[RPBE//rev-vdW-DF2] the reaction N2H4* → NH2NH* + H* on Rh(211) precovered with 1.7 (EtCp) per nm², 1.78 nm² cell (remark: not checked against measurements): reaction energy with each species adsorbed separately = -0.37 eV
[RPBE//rev-vdW-DF2] dissociation of adsorbed cyclo[CCH₂CH₂CCHCH₂CHCH] into cyclo[CCCH₂CH₂CCHCH₂CH]* and H* on Ir(100) (remark: not checked against measurements): reaction energy with each species adsorbed separately = -0.47 eV